According to r²SCAN + one-dimensional multiphonon theory with HSE06 coupling, interstitial O in HfO2 in Pca21 (net spin 0 μB at charge 0 and 1 μB at charge -1) (remark: a lower electronic state was found; one charge is never the lowest (negative U); from an extrapolated curve; such values missed their lab check badly, and real capture can be far faster) has a direct non-radiative multiphonon capture cross-section for electrons at room temperature, defect initially in charge state 0 of 8.1e-16 cm². At the HISS level, near-interface N_O in an a-Al2O3/a-In3GaZn2O8 stack (6.9 Å into the a-In3GaZn2O8 from interface 1) (remark: one site in one model; includes a wider rearrangement of the stack; the same calculation in HSE06 missed its lab check) shows a thermodynamic charge-state transition energy (+5/+3) measured from the valence band top of amorphous In3GaZn2O8 of 2.04 eV. At the DFT-HSE06 level, a Tc-for-Sn substitution in rutile SnO2 (total spin moment of 1 μB in the +2 charge state and 2 μB in the +1 charge state) shows a (+2/+1) defect level above the top of the valence band of 0.85 eV and a (+2/+1) defect level below the bottom of the conduction band of 2.01 eV. According to DFT-r2SCAN, an H atom (neighbours Zn at 1.67 Å (which has 3 O), Zn at 1.74 Å (2 O); nearest O at 2.88 and 2.91 Å) at an O vacancy holding two H (charge 0; as two H on metals; the missing O was bonded to 4 Zn; nearest metals Zn at 1.7 Å, Zn at 2.0 Å, Zn at 2.5 Å, Zn at 3.1 Å and Zn at 3.4 Å) in amorphous In-Zn oxide (In:Zn = 1:3) (remark: such values missed their lab check, which had only other elements; a learned potential made the glass; includes a lasting rearrangement of the glass) has a NQCC C_Q for ²H of 0.044 MHz and an EFG asymmetry parameter η of 0.83. At the HSE06 on r²SCAN geometries level, Be on Ga's site at the As core of the Frank partial of vacancy type in GaAs in F-43m (Burgers vector 1/3⟨111⟩, line along ⟨110⟩, fault plane (111), lowest core structure found, one defect per 16.0 Å of line) (remark: the same calculation in r2SCAN missed its lab check in Si; includes the potential of a charged line, which depends on the cell) shows a defect–dislocation binding energy for q = -1, positive for attraction of 0.05 eV. According to r²SCAN-D4//ωB97X-D3(BJ), the gas-phase dissociative electron attachment e⁻ + NbPhCl4 → NbCl4 + Ph⁻ (remark: not checked against measurements) has a thermochemical reaction threshold ΔE(0 K) of 1.24 eV. According to harmonic transition-state theory on optB88-vdW//rev-vdW-DF2, the reaction Ir(CH2CHCHCH2)(Cp)* → Ir(cyclo[CCHCHCHCH])(CH2CHCHCH2)* + H* on Ir(100) (remark: the same calculation in rev-vdW-DF2 missed its lab check on barriers) has a log10 k_fwd (s⁻¹) at 200 °C of 7.4, a log10 k_fwd (s⁻¹) at 300 °C of 8.4, a log10 k_fwd (s⁻¹) at 400 °C of 9.1 and a log10 of the reactive uptake coefficient per gas-surface collision at T = 300 °C of 0.0. At the PBEsol ΔSCF on r²SCAN+rVV10 geometries level, a C atom (in C10H18HfNO; bonded to 3 H and C; one of 2 alike) of the adsorbed product of the step O-Hf(C5H5)(NMe2)2* + iPrOH → O-Hf(C5H5)(NMe2)(OiPr)* + HNMe2 (earlier: HfCp(NMe2)3 binds at O-H and loses NMe2 as HNMe2) on α-cristobalite SiO2(101) surface with 4.9 single silanol groups per nm² (adsorbed at an areal density of 0.61/nm²) (remark: not checked against measurements; the product may have lower forms) shows a core-level C 1s binding-energy shift relative to C bonded to 3 H and C in gaseous iPrOH, a mean over 2 such atoms of -0.66 eV. At the DFT-HSE06 level, a Zn-for-B substitution in BN in F-43m (charge +1, spin 1, about C3v symmetry, nucleus: N with 4 B at 1.55 to 1.57 Å, 2.38 Å from the atom with the most spin, mean of 3 alike) shows a principal component of A(¹⁴N) with the smallest absolute value of 0.15 MHz, a ¹⁴N A-tensor eigenvalue of intermediate magnitude of 0.17 MHz, a ¹⁴N HFC tensor principal value of greatest magnitude of 3.98 MHz and a part of the ¹⁴N hyperfine constant a_iso due to core-electron spin polarization of -1.27 MHz. At the DD-r²SCAN level, W on In's site next to interstitial O in InGaZnO4 in P2/m (with its cations ordered, on the In site with 6 O neighbours at a mean 2.19 Å, net spin 1 μB at charge +2 and 0 μB at charge +1, in a metastable form at charge +2) (remark: one charge is never the lowest (negative U); such values missed their lab check) shows a vertical optical emission energy, conduction band to defect, charge +2 before capture of 1.15 eV and a vertical photoionization energy for hole emission from charge state +2 of 2.93 eV. At the PBE0-D3(BJ)//ωB97X-D3(BJ) level, the gas-phase abstraction Pt(CH3)2(cod) + Br → Pt(CH2)(CH3)(cod) + HBr (cod: 1,5-cyclooctadiene) (remark: the same calculation in ωB97M-V missed its lab check on activation energies; the saddle lies below the separated products) shows an activation enthalpy at 298 K relative to the separated reactants on the doublet surface of -4.1 kJ mol⁻¹. According to r²SCAN on PBEsol geometries, randomly placed Sn atoms on Ru sites in Ru in P63/mmc (3.1 per 100 lattice sites) has a N(E_F) of 0.77 states/(eV atom). At the DFT-r2SCAN level, dissolved Nb in ZrN in Fm-3m (rich limits set by the pure elements or spontaneous vacancies, ignoring other compounds) (remark: not checked against measurements) shows an equilibrium activation energy for diffusion by the interstitial mechanism, relative to its most stable site (Zr-rich limit) of 10.25 eV and an equilibrium activation energy for diffusion by the interstitial mechanism, relative to its most stable site (N-rich limit) of 12.47 eV. At the r²SCAN+rVV10 level, one Co atom coadsorbed with 0.25 monolayer of Cl on Cu(111) (remark: this method missed its lab check on metal adatoms; the added element's arrangement is assumed) shows an adsorption energy referenced to the isolated gas-phase atom (negative if bound) of -4.028 eV. At the DD-PBE0 on HSE06 geometries level, a Hf-for-Zr substitution adjacent to a native O interstitial in monoclinic ZrO2 in P21/c (charge +1, spin 1/2, about C1 symmetry, nucleus: Zr with 8 O at 2.07 to 2.58 Å, 2.58 Å from the atom with the most spin) (remark: this charge is never the stable one) shows a quadrupolar coupling constant of ⁹¹Zr of -26.7 MHz and a Voronoi atomic spin population ρ of -0.004 electrons. At the r²SCAN on r²SCAN+rVV10 geometries level, a C atom (in CH3O3S; bonded to 3 H and S) of reacted MeSO3H (split into CH3O3S (on Ti) and H (on O)) on hydroxylated anatase TiO2(001), with 4.7 terminal OH per nm² (coverage 0.78 per nm²) (remark: the real surface's full reconstruction is left out; other products may be lower) shows a Bader charge on C in the ground state of -0.18 e, a Bader charge of C with the core hole (hole charge included) of -1.19 e and a gain in QTAIM electron population of the adsorbate due to the core hole (exaggerates the charge transfer) of 0.15. At the PBEsol at r²SCAN's lattice level, a Sc-for-Si substitution adjacent to an interstitial F atom in 4H-SiC (4H polytype, charge 0, C1 symmetry, local vibrational mode: the only one, mainly a stretch of C-F) shows a harmonic frequency ω of 1009 cm^-1. At the binary-encounter-Bethe (BEB) theory on G0W0 levels//ωB97X-D3(BJ) level, gaseous COBr2 (name: carbonyl bromide) (remark: not checked against measurements) shows an energy of the electron-impact ionisation cross-section maximum of 71 eV. At the HSE06 on r²SCAN+rVV10 geometries level, (Ba, Nb) co-doped monoclinic ZrO2 (P21/c) with 6.25% Ba and 12.5% Nb on the cation sites (stress-free, Zr26Nb4Ba2O64 SQS supercell, one configuration) (remark: not checked against measurements) shows a top of the occupied states relative to that of the polar Pca2_1 phase, anion-aligned of -0.18 eV and a CBM position referenced to the CBM of the polar Pca21 phase, using anion alignment of 0.04 eV. At the DD-RSH-CAM level, an interstitial W atom in CdMg3Te4 in P-43m (ordered phase of the alloy) (remark: a lower state may be missing; spin-orbit coupling matters here, and is left out; less sure for a partly filled d or f shell; a charge may not be stable; this method missed its lab check) shows a (+2/+1) defect level above the top of the valence band of 1.85 eV, a (+2/+1) defect level below the bottom of the conduction band of 1.50 eV, a (+1/0) defect level above the top of the valence band of 2.06 eV and a (+1/0) defect level below the bottom of the conduction band of 1.30 eV. At the DFT-r2SCAN level, a Si-for-Y substitution adjacent to a Si-for-Y substitution in C-type Y2O3 (charge +2, on the Y site with 6 O at 2.25 to 2.33 Å, atom: Si with 4 O at 1.66 to 1.69 Å, part of the defect) shows a ground-state Bader charge of Si of 3.17 e. At the r²SCAN+rVV10 level, a 3-atom Mg cluster on Al(111) (lowest flat-lying form) shows a closest Mg···Mg contact within the cluster of 3.02 angstrom, a nearest-neighbor distance to a surface Al atom of 2.82 angstrom, a total Hirshfeld spin moment of the cluster of 0.0 μ_B and a cluster–support adhesion energy, E_adh (gas-phase cluster fixed in the adsorbed geometry as reference, positive for binding) of 3.88 eV. According to r²SCAN+rVV10, the reaction SiH2Cl2(g) → SiH2Cl* + Cl* (dissociative adsorption; SiH2Cl goes to the N rest atom and Cl to the Ga adatom) at an adatom and the nearest rest atom (bare Ga and bare N) on clean GaN(000-1)-(2×2) with Ga adatoms (1.05 nm² simulation cell) (remark: not checked against measurements) has an adsorption energy before reaction, E(adsorbed) − E(separated) of -0.82 eV and a reaction energy relative to the separated reactants of -3.59 eV. According to r²SCAN-D4//ωB97X-D3(BJ), the gas-phase proton-transfer reaction SiHI2N(CH3)2 + HI → SiI3N(CH3)2 + H2 has a ΔH_r(T = 298 K) of -63.1 kJ mol⁻¹. According to LAK on r²SCAN geometries, an O atom (bonded to 4 In; 3.42 Å from the defect) at interstitial H (charge +1; as a hydroxyl; nearest metals In at 2.6 Å, In at 2.6 Å, Zn at 2.7 Å, In at 2.8 Å and In at 3.3 Å) in amorphous multicomponent oxide with In, Ga and Zn cations in a mole ratio of 10:1:1 (remark: such values missed their lab check; a learned potential made the glass; the sign means little, as η is near 1) has a NQCC C_Q for ¹⁷O of -2.24 MHz. At the DFT-HSE06 level, a Hf-for-Al substitution adjacent to a Zn-for-Al substitution in alpha-Al2O3 in R-3c (charge +1, spin 1/2, about C1 symmetry, nucleus: Zn with 6 O at 1.91 to 2.19 Å, part of the defect, 1.95 Å from the atom with the most spin) (remark: HSE06, which gave the structure, may spread the hole too far; the isotropic part lacks core polarization) shows a ⁶⁷Zn HFC tensor eigenvalue of least magnitude of -37.2 MHz, an intermediate-magnitude principal value of the ⁶⁷Zn hyperfine tensor of -79.9 MHz and a ⁶⁷Zn HFC tensor eigenvalue of greatest magnitude of -88.1 MHz. At the r²SCAN+rVV10 level, the reaction Ge-Se + HCl → Ge-Cl + H-Se of one molecule with one Ge-Se bond in GeSe2 in non-crystalline form (one typical bond, r = 2.35 Å, θ(Ge–Se–Ge) = 107°, nearest neighbors of attacked Ge: 4 Se, of leaving Se: 2 Ge) (remark: barely checked against measurements; a learned potential made the glass; probably about 0.2 eV too low, to judge by coupled cluster on molecules; the highest of 2 saddles) shows an E(TS) − E(free molecule) − E(empty glass) of 1.15 eV and an activation energy relative to the molecule's lowest-energy state next to the bond of 0.84 eV. At the ωB97M-V//ωB97X-D3(BJ) level, the gas-phase dissociation W(O)Et4⁺ (rearranged) → W(O)Et3 + C2H5⁺ (remark: not checked against measurements) shows a D(0 K) of 2.86 eV. At the HISS level, O vacancy with 2 added H atoms near the amorphous SiO2/amorphous InGaZnO4 interface (5.6 Å into the a-SiO2 from interface 2) (remark: one site in one model; the passivant doesn't stay bonded at the defect; includes a wider rearrangement of the stack; an unsure charge correction; its depth differs with its charge; the same calculation in HSE06 missed its lab check) shows a thermodynamic charge-state transition energy (+4/0) measured from the valence band top of amorphous InGaZnO4 of 3.22 eV. At the ωB97X-D3(BJ) level, the vapor-phase ligand metathesis of In(C2H5)2(CH3) with Zn(C2H5)2 giving In(C2H5)3 and Zn(C2H5)(CH3) shows a length of the new indium–carbon bond in the first reaction product of 2.16 angstrom, a Mayer bond index for the In-C bond formed in the first product of 0.98, a Hirshfeld atomic charge of indium in product 1 of 0.57 e, a Zn-C distance (new bond, second product) of 1.94 angstrom, a Zn-C Mayer BO (bond formed, product 2) of 1.01 and a Hirshfeld partial charge q(Zn) in the second product of 0.48 e. According to PBEsol on r²SCAN geometries, Sb on C's site in Ta2C in P-3m1 (remark: not checked against measurements) has a dissolution energy of Sb with bulk Sb and diamond as reference states of 8.62 eV. At the TASK level, interstitial H in the near-interface region of the HfO2/GaN(0001) system (in GaN, 5.1 Å from interface 2 on its N face (000-1) facing HfO2, relaxed with 1 N bond(s) at charge +1 and 3 Ga bond(s) at charge -1) (remark: one site in one model; a metastable level in HSE06; the same calculation in HSE06 missed its lab check) shows a 0/-1 CTL relative to the GaN VBM of 1.25 eV.